Computed values

post-reaction complex for the gas-phase ligand metathesis InCl3 + SiH(CH3)3 → InHCl2 + SiCl(CH3)3, singlet state by ωB97X-D3(BJ) => length of the In–Cl bond that is cleaved in the reaction 2.67 angstrom, Mayer bond order (MBO) of the In–Cl bond cleaved during the reaction 0.32, length of the Si–H bond that is cleaved in the reaction 4.26 angstrom, Mayer bond order (MBO) of the Si–H bond cleaved during the reaction 0.00, r(In–H) for the bond made in the reaction 1.70 angstrom, Mayer bond index of the In-H bond that the reaction creates 0.94